First-principles data

When Cd₃Hg₃Se₂TeS₃ (Cm, No. 8) is calculated with r²SCAN, the heat of formation is -0.47 eV/atom.
When HfZrSe₃Te (P3m1, No. 156) is calculated with optPBE-vdW, the cell volume per atom is 27.8 Å^3/atom.
We ran r2SCAN+SOC on Ti₂Ru₃ (I4/mmm, No. 139) and found that its calculated band gap is 0.00 eV.
When Cd₄Zn₄S₇Se (P3m1, No. 156) is calculated with BLYP, the calculated lowest direct band-gap energy E_dir is 0.700 eV.
When LiNbTe₂ (P6₃/mmc, No. 194) is calculated with r²SCAN, the cell volume per atom is 23.0 Å^3/atom.
When ZrTiS₄ (P-3m1, No. 164) (-2.25% equibiaxial strain in (0001)) is calculated with HSE06+D3(BJ), the calculated band gap is 0.88 eV.
When CuAg₃Si₂Se₆ (P1, No. 1) (at p = 0.5 GPa) is calculated with LDA, the cell volume per atom is 22.3 Å^3/atom.
We ran PET-MAD-S 1.6 (machine-learned potential) on Pb₄SSeTe₂ (R-3m, No. 166) and found that its elastic stiffness coefficient c44 is 36.79 GPa, its ν (Hill average) is 0.281, its longitudinal wave speed cL in a polycrystal is 3.096 km/s, its aggregate shear-wave velocity VS is 1.707 km/s and its elastic-constant Debye temperature TD is 179.2 K.
When Ga4Al2BSb7 (R3m) is calculated with PBEsol (remark: without LO-TO splitting), the top zone-centre optical mode is 541 cm^-1.
We ran PBEsol on SrAg₂Se₂ (I4/mmm, No. 139) and found that its aggregate shear-wave velocity VS is 1.703 km/s and its elastic-constant Debye temperature TD is 201.8 K.
We ran HSE06 on SnGeSi₄ (I-4m2, No. 119) and found that its calculated band gap is 0.86 eV.
We ran MS-B86bl on Ca₃Ta₂O₈ (R-3m, No. 166) and found that its calculated band gap is 4.57 eV.
We ran rigid-ion Morse (force field) on BaSr₃Ca₂O₆ (C2/m, No. 12) and found that its Voigt–Reuss–Hill shear modulus is 43.43 GPa, its Hill Young's modulus EH is 110.4 GPa, its maximum zone-centre phonon frequency ω_max of the modelled cell is 472.5 cm^-1, its ν (Hill average) is 0.271, its longitudinal wave speed cL in a polycrystal is 5.339 km/s and its aggregate shear-wave velocity VS is 2.993 km/s.
When YbHgSn (P63mc) is calculated with r²SCAN (remark: without LO-TO splitting), the top zone-centre optical mode is 138 cm^-1.
We ran vdW-DF on Cs₂Ca₂AsSb (P4mm, No. 99) (remark: doubtful) and found that its harmonic average of the effective mass of holes over crystal directions is 5.186 m_e.
When Y₂MnZnC (P4/mmm, No. 123) is calculated with PBEsol, the net magnetization is 0.17 Bohr magnetons per atom.